Simulation summary

hexagonal In6Ag4Rb [P-6m2], Hg dopant on an Ag site (9-fold site), x_Hg = 12.5%
functional: r2SCAN+D3(BJ)
D(E) averaged from about 0.4 eV below to about 0.4 eV above EF: 0.321 states/eV per atom

TaMoSe4 [P-6m2], neutral Se-on-Mo antisite, 24-atom cell, from the pure elements
functional: r2SCAN
remark: doubtful: it includes the strain energy of another functional's geometry
ΔEf: 5.2 eV

rhombohedral Ga2S3 [R-3c], (11-20) surface, d_slab = 9.3 Å
functional: PW91
computed Eg: 0.7 eV
experiment: bulk Ga2S3 (Cc): band gap = 3.2 eV

ZnSiN2 [R-3m], (11-20) surface, 7.1 Å film
functional: PBE
remark: doubtful: the cell's symmetry or starting geometry may have kept it from a lower structure
electron affinity (EA): 4.4 eV

orthorhombic TiZr2HfO8 [Fmm2], Cl dopant on an O site (4-fold site), sublattice concentration 1/16
functional: PBE
total spin magnetic moment of the cell: 1 Bohr magnetons
largest single-site spin moment (m_max): 0.780 Bohr magnetons

Mg4SnSi3N8 [P3m1]
functional: HSE06+D3(BJ)-ATM
remark: doubtful: it includes the strain energy of another functional's geometry
mixing energy relative to MgSiN2 and MgSnN2 in the P3m1 structure: -5.966 meV atom⁻¹

NaCl-type GdN
functional: PBEsol
magnetic moment per atom: 3.5 μB/atom
experiment: saturation moment per atom = 3.5 μB

tetragonal ordered Sc0.8In0.2N [I4/m], neutral vacant Sc site, 30-atom supercell, referenced to the pure elements
functional: PBEsol
ΔEf: 9.4 eV